Simulation summary

titanium nickel phosphide TiNiP [Pnma] by r²SCAN → optical reflectivity R at 450 nm 46 %, optical reflectivity R at 550 nm 51 %, optical reflectivity R at 633 nm 50 %, optical reflectivity R at 650 nm 50 %